Task: estimate the r²SCAN result for MnOs$_{2}$ (Cmcm).
Answer: shear modulus 165 GPa and Young's modulus 413 GPa

Q: What does r2SCAN+rVV10 give for CuKRbSe$_{4}$V (C2)?
A: The density is 4.15 g/cm³, the energy above competing phases is 9 meV/atom and the cohesive energy is 3.75 eV/atom.

Task: estimate the r²SCAN result for a (10$\bar{1}$1)-oriented ScSn$_{2}$ surface (P6$_{2}$22).
Answer: surface energy 0.8 J/m2

Q: What does r²SCAN give for Hf$_{3}$Nb$_{2}$Si$_{3}$ (P6$_{3}$/mcm)?
A: The net magnetic moment is 0.0 μB/atom.

Q: What does r²SCAN give for B$_{12}$Hg$_{4}$Sc$_{7}$ (R$\bar{3}$m)?
A: The formation energy is -0.7 eV/atom.

Q: What does r²SCAN give for O$_{8}$PVY$_{2}$ (I$\bar{4}$m2)?
A: The volume is 13 Å³/atom.

Task: estimate the r2SCAN+rVV10 result for a (100)-oriented Cs$_{4}$Se$_{4}$Sn surface (P$\bar{4}$3n).
Answer: surface energy 0.3 J/m2

Task: estimate the r²SCAN result for Ge$_{4}$Mn$_{5}$O$_{18}$ (C2/m) (remark: the magnetic order is undecided).
Answer: largest atomic moment 2.47 μB, magnetisation 0.14 T and lead of parallel spins over the best other order -31 meV per magnetic atom

Q: What does GGA-PBEsol give for scheelite-type O$_{4}$VY (I4$_{1}$/a)?
A: The density is 4.86 g/cm³ and the energy above competing phases is 26 meV/atom.
Experimentally, O4VY (zircon, I41/amd) has a density of 4.23 g/cm³ (single crystal).

Task: estimate the r²SCAN result for the (110) surface of Mo4NiGe3 (I4/mcm) (no spin).
Answer: work function 4.7 eV

Q: What does r²SCAN give for a (012)-oriented PdY$_{2}$ surface (Pnma)?
A: The work function is 3.1 eV.

Q: What does derived from HSE06, and from the study of a defect (r2SCAN, against HSE06's band edges) give for a substitutional calcium impurity at the dysprosium site in Dy$_{9}$F$_{11}$H$_{4}$O$_{15}$Pr$_{6}$ (Cm) (remark: 4f levels left out)?
A: The distance of the dopant's acceptor level from the nearer band edge is 2.41 eV.

Task: estimate the r²SCAN result for Ra4TiO6 (I4/mmm).
Answer: net magnetic moment 0.0 μB/atom

Task: estimate the r²SCAN result for N$_{4}$Si$_{3}$ (C2/m).
Answer: formation energy -1.2 eV/atom
Experiment gives N4Si3 (β, P63) a formation enthalpy of -827.8 kJ/mol.

Q: What does r2SCAN+rVV10 give for a (10$\bar{1}$1)-oriented I$_{12}$LiRuSc$_{6}$ surface (R$\bar{3}$)?
A: The surface energy is 0.2 J/m2.

Task: estimate the r²SCAN result for ordered Mg$_{0.5}$Cd$_{0.5}$Zr$_{8}$C$_{4}$Te$_{3}$ (Pm).
Answer: formation energy -0.9 eV/atom